First-principles data

formula	space group	case	method	remark	result
r-BN	-	neutral N vacancy, 32 atoms/cell	LDA	doubtful	total spin magnetic moment of the cell 0.249 μB; maximum site-projected spin moment 0.010 μB
TiNbCo₄	F4̄3m, #216	Sn-for-Nb substitution, 1-in-4 replacement	GGA-PBEsol	doubtful	total spin magnetic moment of the cell 4.777 μB
MnAl₂O₄ spinel	-	Ag-for-Mn substitution, 1-in-8 replacement	GGA-PBE	doubtful: the moment doesn't fit the electron count, so bands are partly filled on this k-mesh	total spin magnetic moment of the cell 5.183 μB; maximum site-projected spin moment 3.829 μB
ZrTiS₄	P3̄m1, #164	neutral Zr vacancy, 24 atoms/cell	SCAN	doubtful: the moment doesn't fit the electron count, so bands are partly filled on this k-mesh	total spin magnetic moment of the cell 3.301 μB; maximum site-projected spin moment 0.371 μB
CuIn2O4	I41/amd	Co substituting for In, 1 in 8	HSE03	-	total spin magnetic moment of the cell 4 μB; maximum site-projected spin moment 0.791 μB
SnSi₇C₈	P3m1, #156	In-for-Si substitution (site 5 of 7), 14.3% In doping	rSCAN	doubtful	total spin magnetic moment of the cell 0.295 μB; maximum site-projected spin moment 0.158 μB
4H-CdI₂	-	S-for-I substitution (site 1 of 2), 1-in-16 replacement	r2SCAN+D4	doubtful	total spin magnetic moment of the cell 1 μB
MgZnO2	Cm	Ni substituting for Zn (site 1 of 4), 12.5% Ni	r²SCAN	-	total spin magnetic moment of the cell 2.001 μB; maximum site-projected spin moment 1.681 μB
ScSi₂NbO₈	I4̄m2, #119	Ga-for-Si substitution (site 2 of 2), 1-in-6 replacement	r²SCAN	doubtful: the moment doesn't fit the electron count, so bands are partly filled on this k-mesh	total spin magnetic moment of the cell 0.778 μB; maximum site-projected spin moment 0.059 μB
TaNbO₅	P2/m, #10	neutral O vacancy (site 2 of 6), 28 atoms/cell	r²SCAN	doubtful: the moment doesn't fit the electron count, so bands are partly filled on this k-mesh	total spin magnetic moment of the cell 1.743 μB; maximum site-projected spin moment 0.557 μB
ScGaYAlN4	Pm	neutral N vacancy (next to 2 Ga, 1 Sc and 1 Y), 32-atom cell	r2SCAN+D3(BJ)-ATM	-	total spin magnetic moment of the cell 1 μB; maximum site-projected spin moment 0.069 μB
MgAl₂O₄ spinel	-	neutral Al vacancy, 28 atoms/cell	GGA-PBE	-	total spin magnetic moment of the cell 3 μB; maximum site-projected spin moment 0.378 μB
In₂Ga₃As₃Sb₂	Cm, #8	neutral antisite Sb on the In sublattice (next to 1 As and 3 Sb), 30 atoms/cell	WC	doubtful	total spin magnetic moment of the cell 0.363 μB; maximum site-projected spin moment 0.113 μB
Ga₂AlP₂As	P3m1, #156	neutral As vacancy, 24 atoms/cell	GGA-PBE	doubtful: the moment doesn't fit the electron count, so bands are partly filled on this k-mesh	total spin magnetic moment of the cell 0.791 μB; maximum site-projected spin moment 0.073 μB
InGaN₂	R3m, #160	neutral Ga vacancy, 28 atoms/cell	GGA-PBEsol	-	total spin magnetic moment of the cell 2.922 μB; maximum site-projected spin moment 0.436 μB
GaSc₃O₆	R3̄, #148	neutral Sc vacancy (site 1 of 2), 40 atoms/cell	r²SCAN	-	total spin magnetic moment of the cell 3 μB; maximum site-projected spin moment 0.314 μB
MgS	P6₃mc, #186	neutral Mg vacancy (site 1 of 2), 32 atoms/cell	GGA-PBEsol	-	total spin magnetic moment of the cell 2 μB; maximum site-projected spin moment 0.353 μB
nitratine (NaNO₃)	-	Zn-for-Na substitution, 1-in-8 replacement	revTPSS	doubtful: the moment doesn't fit the electron count, so bands are partly filled on this k-mesh	total spin magnetic moment of the cell 0.899 μB; maximum site-projected spin moment 0.069 μB
NaYbS₂	R3̄m, #166	neutral H interstitial, 28 atoms/cell	r²SCAN	4f levels left out; 4f moments left out	total spin magnetic moment of the cell 1 μB; maximum site-projected spin moment 0.208 μB
ZrHf₃O₈	P2/m, #10	Cl-for-O substitution (site 3 of 4), 1-in-16 replacement	r²SCAN	doubtful	total spin magnetic moment of the cell 0.500 μB; maximum site-projected spin moment 0.089 μB
α-TiCl3	R-3	Cd substituting for Ti, 12.5% Cd	HSE03	-	total spin magnetic moment of the cell 6 μB; maximum site-projected spin moment 0.756 μB
Ga5AlAs6	P3m1	neutral As vacancy (site 2 of 6), 36-atom cell	GGA-PBEsol	doubtful	total spin magnetic moment of the cell 0.249 μB; maximum site-projected spin moment 0.022 μB
MgPbO₂	P4/nmm, #129	neutral Pb vacancy, 32 atoms/cell	revPBE	doubtful: the moment doesn't fit the electron count, so bands are partly filled on this k-mesh	total spin magnetic moment of the cell 1.03 μB; maximum site-projected spin moment 0.091 μB
clinobisvanite (BiVO₄)	-	Sn-for-Bi substitution, 1-in-4 replacement	GGA-PBEsol	doubtful: the moment doesn't fit the electron count, so bands are partly filled on this k-mesh	total spin magnetic moment of the cell 0.768 μB; maximum site-projected spin moment 0.219 μB